First-principles data

Within r2SCAN, In substituting for Li in LiSr4Mg (I422) (1 in 4) is found to have a DOS within ~0.4 eV of EF of 1.043 states/eV per atom.
Within PBE, the (11-20) surface plane of ordered Ba0.5Sr0.5F2 (No. 166) (8.6 Å thick) is found to have a mean distance to the closest neighbouring atom of 2.502 angstrom, a distance between the top and bottom atomic planes of the slab of 6.474 angstrom and a minimum atomic pair distance r_min of 2.422 angstrom.